Computed values

Formula & Space group & System & Theory & Remark & Result \\
\hline
gaseous GeBr3 & - & - & ωB97M-V//PBE0-D3(BJ) & - & ground-spin-state multiplicity 2 \\
wurtzite AlN alloyed with Ca and Si at 4.17% and 4.17% of the cation sites, respectively & - & unstressed single-domain crystal, disorder represented by a single Al$_{44}$Ca$_2$Si$_2$N$_{48}$ quasirandom cell & DFT-r2SCAN & the same calculation in r2SCAN+rVV10 missed its lab check & piezoelectric strain constant d$_{33}$ 5.3 pm/V; piezoelectric strain constant d$_{31}$ -2.2 pm/V; piezoelectric strain constant d$_{15}$ -2.8 pm/V; effective piezoelectric coefficient d33,f of a clamped film along c 3.98 pm/V \\
bare TiN (100) substrate & - & C atom (bonded to 3 H and C; 2.8 Å above the adsorbate-free surface's top heavy atom; one of 2 alike) of intact adsorbed tBuCOOH, θ = 0.86 nm⁻² & r²SCAN on r²SCAN+rVV10 geometries & at best metastable, as a reacted form is lower; the hole is probably overscreened in this small cell & Bader charge of C with the core hole (hole charge included) -1.15 e; increase in the adsorbate's Bader electron population with the core hole (an overestimate of the charge transfer) 0.46 \\
Ni(acac)2/purge/Al(CH$_3$)$_2$Cl/purge/H$_2$/purge sequence for thermal ALD of NiAl on Al/Ni-terminated NiAl(110) & - & doses: 10 Pa for 2 s then 100 Pa for 10 s then 100 Pa for 10 s, with 5 s purges, acac: acetylacetonate & a mean-field microkinetic model on optB88-vdW//rev-vdW-DF2 (worse than guessing on published processes) & this model missed its lab check; the model has no sink for the precursor's carbon, so any that stays limits growth; saturation is unsure, as dense layers rebuild the surface; self-limited growth, with solid Al2O3 favoured & net Al loading per cycle at T = 300 °C 1.2 atoms/nm²; net Ni loading per cycle at T = 300 °C 1.0 atoms/nm² \\
hydroxylated α-cristobalite SiO$_2$(101) with 4.9 single silanols per nm² & - & reaction O-Ru(C5H5)* + H2 → O-RuH* + CpH (co-reactant's ligand exchange; following O-H* + RuCp2 → O-Ru(C5H5)* + CpH; the grafted Ru is bonded to one O and one OH of the surface), A = 1.63 nm² per surface cell & transition-state theory on HSE06-D3(BJ)//r²SCAN+rVV10 & r2SCAN+rVV10 missed its lab check on barriers; a spin crossing wasn't calculated; the products lie above the transition state & log10 k (s⁻¹) for barrier crossing from the adsorbed state, 300 °C -0.9; log10 k (s⁻¹) for barrier crossing from the adsorbed state, 400 °C 1.1 \\
O2 on Se's site in free-standing monolayer PdSe2 (pentagonal) & - & - & DFT-HSE06 & such sites, shapes and spins missed their lab check & spin magnetic moment per supercell, charge state +1 1 μB; spin magnetic moment per supercell, charge state 0 0.0 μB; spin magnetic moment per supercell, charge state -1 1 μB \\
NbRh$_3$ & P6$_3$/mmc & - & DFT-PBEsol & not checked against measurements & spin-summed Fermi surface area 33.4 Å⁻²; v$_F$ (Fermi-surface average) 5.39 ×10⁵ m/s; g(E$_F$), electronic density of states per atom at the Fermi level 0.592 states/(eV atom) \\
Ga dissolved interstitially in amorphous silicon nitride SiN:H with 20% H & - & ground-state site in each structural model, averaged over models & DFT-r2SCAN & not checked against measurements; the glass is a bond-switching model; the guest binds to a flaw of the glass in some cells & (3+/+) level relative to the valence band maximum 0.30 eV; (+/0) level relative to the valence band maximum 2.43 eV \\
bare MgO(100) & - & surface Mg atom (bonded to 5 O, and to C of the adsorbate; 0.1 Å above the adsorbate-free surface's top heavy atom) beside intact adsorbed CF2, coverage 0.71 per nm² & PBEsol ΔSCF on r²SCAN+rVV10 geometries & its lab check passed, but had no case like this; its calibration, in a metal, may not carry over; at best metastable, as a reacted form is lower & Mg 2p3/2 core-level binding energy (CLBE, from the surface's pre-adsorption vacuum level, aligned to one measured peak) 53.35 eV \\
Ni(CO)$_4$ + O → Ni(CO)$_3$ + CO$_2$ reaction with all species adsorbed on Ni(111) & - & - & RPBE//rev-vdW-DF2 & the barrier may be far too high, as the path may not begin at the reactant's lowest pose; only an estimate, as no saddle converged; a reactant or product has no intact minimum & reaction barrier referenced to the separately adsorbed reactants 1.16 eV \\
the gas-phase reaction HfI(NMe2)3 → HfI(NMe2)2 + NMe2 & - & - & a collision-limit estimate on ωB97M-V//PBE0-D3(BJ) & not checked against measurements & upper bound on log10(k∞/s⁻¹) at 200 °C -24.4; upper bound on log10(k∞/s⁻¹) at 300 °C -16.6; upper bound on log10(k∞/s⁻¹) at 400 °C -11.0 \\
vitreous MgSiO$_3$ & - & reaction Si-O + HF → Si-F + H-O of one molecule with one Si-O bond, single typical site, bond length 1.62 Å, target Si coordination: 4 O, leaving O coordination: 1 Si and 2 Mg, angles to the bond at O: 98°, 130° & r²SCAN+rVV10 & this method missed its lab check on reaction energies; a learned potential made the glass; other bonds change too; the search is unsure in glasses with a metal & Gibbs free energy of reaction at 25 °C with each gas at 1 bar 0.29 eV; Gibbs free energy of reaction at 400 °C with each gas at 1 bar 0.85 eV; Gibbs free energy of reaction at 900 °C with each gas at 1 bar 1.57 eV \\